First-principles data

DFT (PBEsol) gives V3Te (Pm-3n) a crystallographic density Dx of 8.17 g/cm3 and a Fermi-level density of states of 0.64 per eV per atom.
r2SCAN+rVV10 gives NaAuSe (Cmme) (treated as non-magnetic) a crystallographic density Dx of 6.48 g/cm3 and a crystal binding energy relative to isolated atoms of 3.21 eV/atom.
r2SCAN+rVV10 predicts that SiAs2S4 (P-42_1m) has a crystallographic density Dx of 2.85 g/cm3, a formation energy with respect to competing phases of 64 meV atom⁻¹ and a crystal binding energy relative to isolated atoms of 3.67 eV/atom.
r2SCAN+rVV10 predicts that La2O2Br (P4/nmm) has a crystallographic density Dx of 5.56 g/cm3, a formation energy with respect to competing phases of 23 meV atom⁻¹, a crystal binding energy relative to isolated atoms of 6.36 eV/atom and a Fermi-level density of states of 0.23 per eV per atom.
r2SCAN+rVV10 predicts that ReO3Cl (Pmn21) has a crystallographic density Dx of 4.79 g/cm3, a formation energy with respect to competing phases of 28 meV atom⁻¹ and a crystal binding energy relative to isolated atoms of 5.01 eV/atom.
r2SCAN meta-GGA gives MnHfO3 (R3c) a crystallographic density Dx of 7.82 g/cm3, a formation energy with respect to competing phases of 29 meV atom⁻¹ and a crystal binding energy relative to isolated atoms of 6.64 eV/atom.
r2SCAN+U predicts that Sr2FeO4 (Cmce) has a crystallographic density Dx of 5.29 g/cm3.
r2SCAN meta-GGA predicts that K2C2O5 (C2) has a crystallographic density Dx of 2.26 g/cm3, a formation energy with respect to competing phases of -6 meV atom⁻¹ and a crystal binding energy relative to isolated atoms of 5.20 eV/atom.
r2SCAN meta-GGA gives enargite (Cu3AsS4) a crystallographic density Dx of 4.52 g/cm3, a formation energy with respect to competing phases of 24 meV atom⁻¹ and a crystal binding energy relative to isolated atoms of 3.58 eV/atom. Measurements on Cu3AsS4 (Pmn21) find a density of 4.45 g/cm³ (enargite).
r2SCAN+rVV10 gives MnTe (P4/nmm) a crystallographic density Dx of 5.27 g/cm3, a formation energy with respect to competing phases of -135 meV atom⁻¹ and a crystal binding energy relative to isolated atoms of 3.55 eV/atom. When MnTe (P63/mmc) is measured, the cohesive energy is 585 kJ/mol (heats of formation). When MnTe (hexagonal, P63/mmc) is measured, the density is 6 g/cm³ (298 K).
r2SCAN meta-GGA predicts that CsAuTe (Pmma) has a crystallographic density Dx of 6.18 g/cm3, a formation energy with respect to competing phases of -53 meV atom⁻¹ and a crystal binding energy relative to isolated atoms of 2.96 eV/atom.
r2SCAN+D4 gives tetradymite (Bi2Te2S) (R-3m) a crystallographic density Dx of 7.26 g/cm3 and a formation energy with respect to competing phases of -11 meV atom⁻¹. In the lab, it shows a density of 7.3 g/cm³ (tetradymite).